Calculated properties

[LAK] lutetium scandium silicide (LuScSi) in I4/mmm, (001) in-plane biaxial strain of -1%: density of states N(E) averaged over approximately E_F ± 0.2 eV = 0.939 states/eV per atom
[M06-SX] SnZnAsP in I212121, +2.4% [100] uniaxial strain: calculated minimum direct energy gap = 1.210 eV
[DFT (PBEsol)] W-Ir-Co compound WIr3Co2 in C2/m: lattice parameter a = 8.706 Å, lattice parameter b = 2.678 Å, length of lattice vector c = 7.474 Å, density = 18.41 g/cm³, average nearest-neighbor distance = 2.612 Å, angle β between the conventional lattice vectors a and c = 114.6 °
[r2SCAN meta-GGA] Au-Cu-Ni-Bi compound Au2Cu3NiBi2 in Amm2: density = 12.62 g/cm³, average nearest-neighbor distance = 2.660 Å, lattice parameter a = 4.151 Å, lattice parameter b = 5.503 Å, length of lattice vector c = 12.23 Å, ⟨d_NN⟩ (Bi site, 12-fold coordination) = 3.091 Å